DFT results

Ag5 Mg2(31-2) (space group C2/c, #15)
functional: DFT-r2SCAN
surface energy: 0.9 J/m2

Al1 La2 Pd2(021) (space group C2/c, #15)
functional: DFT-r2SCAN
surface energy: 1.0 J/m2

Ga2 S2 Se2 Sr1(113) (space group Fddd, #70)
functional: r2SCAN+rVV10
surface energy: 0.6 J/m2

Cd1 Tl5 Y6(100) (space group Cmmm, #65)
functional: DFT-r2SCAN
surface energy: 0.9 J/m2

stannite copper cadmium tin sulphide(001)
functional: DFT-r2SCAN
remark: may be polar
surface energy: 1.0 J/m2

Mg2Pd6P (space group Immm), (011) surface
functional: DFT-r2SCAN
surface energy: 1.4 J/m2

As1 In1 Te3(001) (space group P2_1/c, #14)
functional: DFT-r2SCAN
surface energy: 0.1 J/m2

Ge1 In2 Na2 S6(110) (space group Cc, #9)
functional: r2SCAN+rVV10
remark: perhaps lowered by a distortion
surface energy: 0.5 J/m2